Simulation summary

With PET-OMAD-S (machine-learned potential), we obtain for CaAg2In [P4/mmm] a bulk modulus of 56 GPa.
Calculations on NbCo2Zn [Fm-3m] (+2.4% biaxial strain in the (001) plane) with DFT-LDA yield a magnetic moment per atom of 0.00 μB per atom.
With HSE06 hybrid DFT, we obtain for Ga₃Sc₂La [P4/mmm, tetragonal] ((001)-plane biaxial strain: +1.6%, cell clamped out of plane) (remark: without LO-TO splitting) an ω_max(Γ) of 221 cm⁻¹.
With PBE0, we obtain for NiCu₂SiO₄ [P2/m, monoclinic] (ε_[001] = +1.6%, uniaxial) an average volume per atom of 10.1 Å³ per atom.
With r2SCAN meta-GGA, we obtain for NiCuBa₂Ge₆ [Amm2, orthorhombic] (with the lattice vectors of Ba₂CuAgGe₆) (remark: without LO-TO splitting) an ω_max(Γ) of 195 cm⁻¹.
With HSE06 hybrid DFT, we obtain for AlIrHfMg [F-43m, cubic] a theoretical smallest direct gap of 1.987 eV and an orientationally averaged effective hole mass (harmonic average) of 0.567 m_e.
Calculations on Zn₂AgMg [I-4m2, tetragonal] with r2SCAN meta-GGA yield a wavenumber of the lowest-lying optical phonon at the Brillouin zone centre (negative if imaginary) of 103.1 cm⁻¹.
Calculations on InLu₇O₁₂ [Pm, monoclinic] with r2SCAN meta-GGA (remark: without LO-TO splitting) yield an ω_max(Γ) of 628 cm⁻¹.
Calculations on Pb₂AgLiBr₆ [R3, rhombohedral] with MACE-MPA-0 (machine-learned potential) yield an elastic constant C44 of 5.65 GPa, a Voigt-Reuss-Hill Poisson ratio ν_VRH of 0.381, a longitudinal sound velocity v_l (polycrystalline) of 2.311 km/s, a polycrystalline transverse sound velocity of 1.014 km/s and a Debye temperature from elastic constants of 107.4 K.
Calculations on Ir₃Mn₃Mo₃SiGe₂ [Imm2, orthorhombic] with DFT (PBEsol) (remark: doubtful) yield an energy relative to the composition-weighted average of MoMnIrSi and MoMnIrGe in their F-43m forms of 0.271 meV per atom, a Voigt-Reuss-Hill Poisson ratio ν_VRH of 0.320, a longitudinal sound velocity v_l (polycrystalline) of 5.629 km/s, a polycrystalline transverse sound velocity of 2.894 km/s and a Debye temperature from elastic constants of 405.6 K.
With r2SCAN+rVV10, we obtain for In₂NiSc₃ [P4/mmm, tetragonal] an average volume per atom of 19.8 Å³ per atom.
Calculations on Ge₈SiC [Imm2, orthorhombic] ((001)-plane biaxial strain: -3.6%, cell clamped out of plane) with DFT (PBEsol) (remark: without LO-TO splitting) yield an ω_max(Γ) of 522 cm⁻¹.
With HSE06 hybrid DFT, we obtain for Al₂Sc₄CN [P-3m1, trigonal] (remark: doubtful: it includes the strain energy of another functional's geometry) a formation energy from the elements of -0.90 eV atom⁻¹.
Calculations on BiK₂Cs [Fm-3m, cubic] with r2SCAN meta-GGA yield a ρ of 4.107 g cm⁻³, an average nearest-neighbor distance of 3.807 angstrom, a unit-cell parameter a of 8.791 angstrom and a mean distance between the bismuth site and the 8 closest atoms of 3.807 angstrom.
Calculations on Hg₂Cd₃S₄Te [Imm2, orthorhombic] ((100)-plane biaxial strain: -3%) with evGW0@r2SCAN yield a theoretical smallest direct gap of 0.691 eV.
Calculations on VHfSi₂O₇ [C2, monoclinic] with PBEsol+DMFT yield a maximum PM-phase persistent d-shell moment of 2.942 μB and a max. instantaneous d moment of 3.004 μB.